| crystal | symmetry | case | method | remark | result |
|---|---|---|---|---|---|
| bare monoclinic-phase HfO2 (001) substrate | - | Cl atom (bonded to 2 Hf of the surface) of reacted TiCl4 (split into Cl3Ti (on Hf and O) and Cl (on Hf)), coverage 0.95 per nm² | r²SCAN ΔSCF on r²SCAN+rVV10 geometries | not checked against measurements; the surface is metastable, as it has a lower form; other products may be lower | EB(Cl 2p3/2) − EB(Cl 2p3/2, Cl bonded to Ti in TiCl4 gas) -2.31 eV; Cl 2p3/2 XPS shift due to initial-state effects, relative to Ti-bound Cl in TiCl4 vapor -1.28 eV; Cl 2p3/2 core-level shift minus its initial-state part, relative to Cl bonded to Ti in gas-phase TiCl4 -1.03 eV |
| aqueous conversion of [Cu(H2P2O7)(H2O)5] (octahedral, doublet, ligand bound by 1 phosphoryl O, protonated at phosphoryl O ×2) to [Cu(H2P2O7)(H2O)3] (square pyramidal, doublet, ligand bound by 2 phosphoryl O, protonated at phosphoryl O ×2) | - | balanced by liquid water; ligand, in any protonation state: pyrophosphate | ωB97M-V/SMD//B3LYP-D4 with no outer waters | not checked against measurements | standard Gibbs free energy change at 25 °C -13.2 kJ/mol |
| Au(111) with a terrace F coverage of 7.7 nm⁻² | - | etch step *AuF + *F → AuF2(g) (the Au is an adatom, and takes F from the terrace), 1.16 nm² cell | r²SCAN+rVV10 | not checked against measurements | activation energy of the reverse reaction, measured from the adsorbed products 1.19 eV |
| otherwise H-covered Si(001)-2×1 | - | reaction BH3(g) → BH2* + H* (dissociative adsorption; BH2 goes to the Ge atom and H to the Si atom) at the two atoms of one dimer (bare Si and bare Ge), 2.36 nm² cell | HSE06-D3(BJ)//r²SCAN+rVV10 | not checked against measurements | binding energy before reaction (negative if bound) -1.99 eV |
| moly disilicide | I4/mmm | free-standing (001) slab, 0.78 nm thick,, 6 atomic layers, both faces Si-terminated and cut 1.29 Å above the next Mo layer, with 9.7 O atoms/nm² adsorbed in an ordered layer on the top face | r2SCAN | partly reconstructed from the ideal cut | adsorption height of O relative to the highest film atom 0.73 Å; d_min(O_ads–Si) 1.72 Å |
| gaseous RuH2(CO)4 | - | name: tetracarbonyldihydridoruthenium | ωB97X-D3(BJ) | - | Ru Hirshfeld charge 0.19 e; q_Hirshfeld per H atom -0.08 e; lowest net charge of one carbonyl ligand from Hirshfeld population analysis -0.02 e; highest Hirshfeld charge on any carbonyl ligand 0.00 e |
| gaseous MoOI2 | - | name: diiodooxomolybdenum | ωB97X-D3(BJ) | - | E_ZPE 0.121 eV |
| excess hydrogen atom in a-Ru50Ta50 | - | in one cell, at the most stable site, with nearby atoms Ta 1.95, Ta 1.98, Ta 1.99, Ta 2.03 Å away, without zero-point energy | PBEsol on rescaled r²SCAN geometries | the same calculation in r2SCAN missed its lab check on diffusion barriers; a learned potential made the glass | lowest site solution energy per atom referenced to gaseous H2 -0.36 eV |
| cleavage of chlorine from surface-bound SiBrCl, with SiBr and Cl both staying adsorbed, on tetragonal WSi2(112) terminated by silicon | - | - | optB88-vdW//rev-vdW-DF2 | not checked against measurements | ΔE_rxn (species adsorbed separately) -0.27 eV |
| HCl on fluorinated cubic bixbyite Y2O3(111) at 9.3 F nm⁻² | - | coverage 0.52 per nm², intact | rev-vdW-DF2//r²SCAN+rVV10 | not checked against measurements; one of several forms of this termination; at best metastable, as a reacted form is lower in r2SCAN+rVV10; a bond of the surface opens | adsorption energy, defined as E(adsorbate/surface) − E(surface) − E(free adsorbate) -0.44 eV |
| Ruddlesden-Popper Sr3Ti2O7 with 4 Sr replaced by Ca per 2 formula units | - | lowest arrangement found, stress-free, space group Cmc21 | DD-PBE0 on r²SCAN+rVV10 geometries | not checked against measurements | calculated bandgap 3.82 eV |
| hydrogen-covered silicon (001)-2×1 surface containing nonrebonded SB steps | - | reaction AsH3(g) + H* → AsH2* + H2(g) (exchange with a surface group; the two bonds swap partners) at a surface Si atom at a step's edge, 4.73 nm² cell | r²SCAN+rVV10 | - | r(As-Si), bond formed, in the product geometry 2.40 Å |